formula  symmetry  case  method  remark  result
polar o-Hf₀.₅Zr₀.₅O₂ with 6.25% of the cations replaced by Ge  -  (111)-oriented film, ε = -2% (biaxial), one Hf₁₅Zr₁₅Ge₂O₆₄ special quasirandom structure, monodomain, x1 along the long cell axis, x3 along P referenced to fluorite  r2SCAN+rVV10  not checked against measurements  stiffness matrix element C11 359 GPa; stiffness matrix element C22 393 GPa; stiffness matrix element C33 393 GPa; stiffness matrix element C23 134 GPa; stiffness matrix element C13 114 GPa; stiffness matrix element C12 142 GPa
V_O near the interface of Al₂O₃ with cation-terminated In₀.₅Ga₀.₅As(001)  -  5.8 Å into the amorphous Al2O3 from interface 2, the lower cation-terminated (001) face of In0.5Ga0.5As against Al2O3, at a site bonded to 3 Al  TASK  one site in one model; a metastable level in HSE06; not converged with the cell's size; the same calculation in HSE06 missed its lab check  energy of the +1/0 transition level relative to the valence-band edge of In₀.₅Ga₀.₅As 0.66 eV
Hf3 Sb1  I4̄  DFT-r2SCAN optimised crystal structure  HSE06 + Boltzmann transport with a constant relaxation time  the same calculation in r2SCAN missed its lab check on Hall coefficients for a constant mean free path; so anisotropic that a polycrystal's value can lie far from the mean  low-field ordinary Hall constant at 295 K for a field applied along the a direction (positive if hole-like) -17.4 ×10⁻¹⁰ m³/C; low-field ordinary Hall coefficient RH at 295 K for B ∥ c -14.2 ×10⁻¹⁰ m³/C; ordinary RH at 295 K (low-field limit, directional average, negative if electron-like) -16.3 ×10⁻¹⁰ m³/C
A-type La₂O₃  -  interstitial tin (Snᵢ) diffusion, path: the lowest for long-range travel within one plane, charge +4  r²SCAN  a rival form or path lies close; not checked against measurements  lowest eigenvalue of the saddle-point elastic dipole tensor relative to the orientation-averaged ground state (positive for lattice expansion) 1.0 eV; ΔP2 (ΔP1 ≤ ΔP2 ≤ ΔP3), principal values of the saddle-point elastic dipole minus the orientation-averaged ground-state dipole, positive = expansive 6.3 eV; ΔP_max, largest principal elastic dipole of the transition state after subtracting the orientation-averaged ground-state dipole (positive for dilatation of the crystal) 10.0 eV
Ge in place of one Al atom 2.2 Å below the Al/Ir-terminated IrAl(110) surface  -  -  rev-vdW-DF2  this method missed its lab check on pure metals  Ge-for-Al substitution energy vs. solid germanium and aluminum 1.71 eV; E_seg (vs. equivalent site 4.4 Å deep, negative when this site is preferred) -0.39 eV
3C-SiC  -  (V_C + V_Si) complex, 3C polytype, charge 0, spin 1, about C3v symmetry, nucleus: C with 4 Si at 1.88 to 1.91 Å, 2.98 Å from the atom with the most spin, mean of 6 alike  DD-PBE0 on HSE06 geometries  -  isotropic HFCC for ¹³C 6.11 MHz; b(¹³C) (where A∥ = a + 2b) 1.67 MHz; Voronoi spin population of the atom 0.030 electrons
O(2×2)/Ru(0001) surface with hcp-site O at 1/4 ML coverage  -  N atom (bonded to 2 C and Sn; one of 2 alike) of intact adsorbed Sn(NMe2)4, 0.99 nm⁻² coverage  r2SCAN ΔSCF on r2SCAN+rVV10 geometries  its lab check passed, but had no case like this; at best metastable, as a reacted form is lower; a bond of the surface opens  BE(N 1s) relative to the Fermi edge with single-line experimental calibration 397.05 eV
hydrogen interstitial at the coincident-site interface joining IrAl(110) to the Ta-terminated WC-type TaN(0001) face  -  1 solute per 1.14 nm², 9:16 surface unit cell match, twist angle 5.9°, TaN strain -0.4% and -4.2%  r²SCAN  not checked against measurements; an idealized interface, with no sites tried inside the TaN  minimum segregation energy over all sites, referenced to an interstitial site in bulk IrAl (negative = attractive) -1.64 eV
gas-phase reaction cyclo[C(CHCH3)CHCHCHCH] → cyclo[C(CHCH2)CHCHCHCH] + H  -  -  rev-vdW-DF2//PBE0-D3(BJ)  -  ΔrH(298 K) 328.4 kJ mol⁻¹
zinc-blende BP  -  Mo_B, charge state +1, 2 unpaired electrons, free-carrier scattering neglected, defect concentration 1 × 10²⁰ cm⁻³  PBEsol (partly with r2SCAN force constants) + T-matrix and Boltzmann transport  the same calculation in r2SCAN missed its lab check on dopants that give free carriers; leaves out scattering by the defect's spin or reorientation; from a small supercell, whose images affect the defect strongly  phonon thermal conductivity degradation (T = 300 K) 75 %; excess thermal resistivity at 300 K 6.0 m K/kW
fluorine substituting for oxygen in amorphous indium gallium zinc oxide (In:Ga:Zn = 1:3:2)  -  O site with d(O–Ga) = 1.84 Å, d(O–Zn) = 1.88 Å, d(O–In) = 2.22 Å in the defect-free cell  HISS  a learned potential made the glass; not checked against measurements; one site in one model  transition level ε(+/-) measured down from the CBM -0.19 eV
the aqueous conversion of [Si(C2H3O2)2(OH)2] (tetrahedral, singlet, ligand bound by 2 carboxyl O) to [Si(C2H3O2)2(OH)2(H2O)] (trigonal bipyramidal, singlet, ligand bound by 2 carboxyl O)  -  balanced by liquid water; ligand, in any protonation state: acetate  r2SCAN-D4/SMD//B3LYP-D4 with no outer waters  not checked against measurements  standard Gibbs free energy change at 25 °C 8.0 kJ mol⁻¹